Computed values

## LaGeAsO6 in P312, temperature: 300
r2SCAN meta-GGA results
largest principal value of the r2SCAN BTE lattice thermal conductivity tensor at 300 K: 11.30 W m⁻¹ K⁻¹
Tr(κ_L)/3 of the isotopically pure material at 300 K (BTE, r2SCAN functional): 10.16 W m⁻¹ K⁻¹
Γ_4ph/Γ_total of heat-carrying phonons at 300 K (r2SCAN, BTE): 4.0 %
phonon mean free path at 50% cumulative lattice thermal conductivity at 300 K (BTE, r2SCAN): 22.9 nm
κ_L along a at 300 K (BTE, r2SCAN): 11.30 W m⁻¹ K⁻¹
lattice thermal conductivity along the b axis at 300 K (BTE, r2SCAN): 11.30 W m⁻¹ K⁻¹

## IrTe2 in No. 62, start: r²SCAN
G0W0 from r2SCAN results
τ_e at 2 eV (G₀W₀): 6.9 fs
mean free path for inelastic scattering of 2 eV electrons at the G0W0 level: 2.6 nm
hot-hole lifetime at 2 eV (G0W0): 6.7 fs
hole IMFP at 2 eV (G0W0): 1.7 nm
mean free path for inelastic scattering of 5 eV electrons at the G0W0 level: 1.7 nm

## Au3Ag3Ge10P12 in No. 160, (11-20)-oriented surface
r2SCAN+rVV10 results
E_surf: 1.1 J/m2

## TaP in No. 109, (001)-oriented surface
r2SCAN meta-GGA results
E_surf: 2.6 J/m2

## MoHfTe2SeS in No. 164, temperature: 300, bands: hse06, doping: 20
Boltzmann transport at a constant relaxation time (r2SCAN's bands fitted to HSE06's, with spin-orbit coupling) results
n-type Seebeck coefficient S (CRTA, n = 10²⁰ cm⁻³, T = 300 K): -153 μV/K
electron m*_cond at n = 10²⁰ cm⁻³ and 300 K: 0.54 m_e
complexity factor N_v*K* at an electron doping level of 10²⁰ cm⁻³ and T = 300 K: 4.0
(S²σ)_max for electron doping (CRTA, τ = 10 fs, T = 300 K): 12.4 μW/(cm K²)
maximum n-type power factor along the best axis at 300 K (τ = 10 fs): 18.6 μW/(cm K²)
best-to-worst-axis S²σ ratio at 300 K, at the electron concentration that maximises the best-axis S²σ: 1000

## Te8Se in No. 5
HSE06 hybrid DFT results
computed band gap E_g: 0.9 eV

## Hg3Se2S in No. 5
r2SCAN+rVV10 results
crystal density: 8.63 g/cm^3
E_hull (compound itself excluded from the hull): 4 meV per atom
cohesive energy E_c: 2.03 eV atom⁻¹

## Zr2BeSi2As2 in P-4m2
GGA-PBEsol results
crystal density: 5.69 g/cm^3
E_hull (compound itself excluded from the hull): -12 meV per atom
N(E_F): 0.08 per eV per atom

## ScMgNaTeSe2 in No. 160
r2SCAN meta-GGA results
volume per atom: 26 Å^3/atom

## NiWB2 in No. 12
r2SCAN meta-GGA results
crystal density: 11.95 g/cm^3
E_hull (compound itself excluded from the hull): 74 meV per atom
cohesive energy E_c: 6.55 eV atom⁻¹
N(E_F): 0.41 per eV per atom

## AlInSb2 in No. 122, temperature: 300, carriers: electrons, doping: 19
phonons at Γ and the response to a field (r2SCAN+rVV10) results
ε_s (AMSET input): 13.8
effective polar-mode energy E_po: 24 meV

## Re2WHfN6 in No. 63, (314)-oriented surface
r2SCAN meta-GGA results
E_surf: 2.4 J/m2

## Zn6NbLi in No. 225
r2SCAN meta-GGA results
volume per atom: 15 Å^3/atom

## In7As5S3 in No. 8
G0W0 with spin-orbit coupling results
computed band gap E_g: 0.5 eV

## GaTlCs6Sb4 in No. 23
r2SCAN meta-GGA results
crystal density: 4.54 g/cm^3
cohesive energy E_c: 2.12 eV atom⁻¹

## Cu3RbSe2 in No. 12
r2SCAN+rVV10 results
E_hull (compound itself excluded from the hull): 30 meV per atom